Computed values

compound & symmetry & system & functional & remark & result \\
\hline
FeLa$_{2}$MgO$_{6}$ & R-3 & point defect O$_{i}^{×}$, 40-atom host supercell, chemical potentials taken from the elemental phases & r2SCAN meta-GGA & doubtful & E$_{f}$ 1.46 eV \\
AlZnZr$_{2}$ & Amm2 & (010) face, 10.1 Å thick layer & DFT-LDA & doubtful: it includes the strain energy of another functional's geometry & γ$_{surf}$ 1.86 J/m^2 \\
Ca2Zn2As3 & P-1 & neutral As-on-Ca antisite (10-fold site), 28-atom cell, from the pure elements & PET-OMAD-S (machine-learned potential) & - & E$_{f}$ 3.72 eV \\
ordered Hf$_{0.25}$Zr$_{0.75}$S$_{2}$ & - & point defect Te$_{S}$ (next to 3 Zr) in a sheet, 1 in every 24 substituted & HSE06 hybrid DFT & - & computed maximum gap around the Fermi energy 1.726 eV; computed highest occupied to lowest unoccupied eigenvalue gap 1.726 eV \\
Ga$_{4}$InAsSb$_{4}$ & Imm2 & (100) face, 6.5 Å thick layer & BEEF-vdW & doubtful: it includes the strain energy of another functional's geometry & γ$_{surf}$ 0.49 J/m^2 \\
Cu4As4ClF19 & P1 & - & HSE06+D3(BJ) & not the ground state & computed highest occupied to lowest unoccupied eigenvalue gap 4.081 eV; highest spin magnetic moment among all atomic sites 0.842 μB \\
SbSe2 & C2/m & - & SevenNet-l3i5+D3(BJ) (machine-learned potential) & - & V/N 26.6 A^3/atom \\
Cd$_{2}$BeMgTe$_{4}$ & Cm & - & r2SCAN meta-GGA & - & V/N 31.5 A^3/atom \\
Cd2Hg4S3Se3 & Cm & As substituting for Se (site 1 of 3), 16.7% As & optPBE-vdW & - & computed highest occupied to lowest unoccupied eigenvalue gap 0.000 eV \\
InAu$_{5}$Pd$_{6}$ & Immm & point defect V$_{Pd}^{×}$ (next to 6 Au, 2 In and 4 Pd), 36-atom host supercell & r²SCAN+SOC & - & near-Fermi-level density of states (DOS, window half-width ≈ 0.4 eV) 0.440 states/eV per atom \\
FeCoNi3 & I4mm & (110) surface, 5.2 Å film & DFT (PBEsol) & - & γ$_{surf}$ 2.78 J/m^2 \\
OsCsNO$_{3}$ & Pnma & point defect Cl$_{O}$ (3-fold site), 1 in every 12 substituted & DFT (PBEsol) & - & net magnetic moment of the simulation cell (spin only) 1 μB; highest spin magnetic moment among all atomic sites 0.300 μB \\
InZn$_{3}$Mg$_{6}$Ca$_{4}$ & P1 & - & PET-MAD-S 1.6 (machine-learned potential) & - & transverse sound velocity v$_{t}$ of the polycrystalline aggregate 2.494 km/s; Debye temperature from elastic constants 282.6 K \\
gurimite (barium orthovanadate) & - & point defect Hf$_{V}$, 1 in every 4 substituted & r2SCAN meta-GGA & - & cell parameter a 5.894 Å; unit-cell parameter c 21.39 Å; mean distance between the dopant and its 4 nearest neighbours 1.935 Å; ΔV/V (per-atom volumes) 2.818 % \\
Pt$_{2}$LaSrAs$_{2}$ & P-3m1 & - & HSE06 hybrid DFT & - & near-Fermi-level density of states (DOS, window half-width ≈ 0.2 eV) 0.176 states/eV per atom \\
Al$_{5}$Cu$_{4}$Co & C2/m & (100) face, 15.0 Å thick layer & r2SCAN meta-GGA & - & workfunction 4.17 eV \\
ZrSc$_{5}$Sb$_{6}$ & C2/m & (010) face, 18.4 Å thick layer & HSE06 hybrid DFT & - & near-Fermi-level density of states (DOS, window half-width ≈ 0.2 eV) 0.237 states/eV per atom \\
Ta3WRu2 & Imma & (001) surface, 13.4 Å film & HSE06 hybrid DFT & - & workfunction 4.88 eV \\
Ni$_{3}$Ti$_{2}$Si$_{4}$ & Cmce & - & r²SCAN+rVV10 & - & enthalpy of formation -0.73 eV per atom \\
Ga$_{4}$ZnMgO$_{8}$ & C2/m & point defect Cd$_{Ga}$ (4-fold site), 1 in every 8 substituted & r2SCAN meta-GGA & - & substitution energy E$_{sub}$ 3.90 eV \\
AlLa$_{3}$Mg & - & slab cut parallel to the (001) plane, ~11 Å thick ({110} of the parent tetragonal lattice), outermost La replaced by Lu & HSE06 hybrid DFT & - & computed bandgap 0.00 eV \\
delafossite CuLaO$_{2}$ & R-3m & point defect Cd$_{Cu}$, dopant: Cd, 25% & HLE17 & - & net magnetic moment of the simulation cell (spin only) 1 μB; highest spin magnetic moment among all atomic sites 0.188 μB \\
WSi4C5 & P3m1 & B substituting for Si (site 2 of 4), 1 in 16 & GFN1-xTB (tight binding) & - & near-Fermi-level density of states (DOS, window half-width ≈ 0.4 eV) 0.171 states/eV per atom \\
ScTaFe4 & F-43m & neutral N interstitial, 24-atom cell & BEEF-vdW & - & near-Fermi-level density of states (DOS, window half-width ≈ 0.4 eV) 0.880 states/eV per atom; spin polarization near the Fermi level -15.85 %; net magnetic moment of the simulation cell (spin only) 24.67 μB; highest spin magnetic moment among all atomic sites 2.021 μB \\